Calculated properties

- ordered W0.5Mo0.5S2, 2D sheet, +6% in-plane uniaxial strain perpendicular to the shortest lattice vector, other dimensions fixed: Stillinger-Weber (force field) (remark: without LO-TO splitting) top optical phonon 496 cm-1
- lithium indium tantalum nitride LiInTa2N4 in I-4m2: PET-MAD-S 1.6 (machine-learned potential) (remark: without LO-TO splitting) top optical phonon 638 cm-1
- yttrium scandium indium nitride YSc4InN6 in Cm, (100) biaxial strain, ε = +1%: r²SCAN longest distance from N to its first shell of neighbours 2.408 Å, strain normal to the (100) plane -0.684 %
- Al3B3N5Sb in P3m1: rev-vdW-DF2 density 3.154 g/cm³, mean distance to the nearest neighbour 1.779 Å, lattice constant a 2.993 Å, lattice constant c 20.71 Å, mean distance from the Sb site to its 3 nearest neighbours 2.339 Å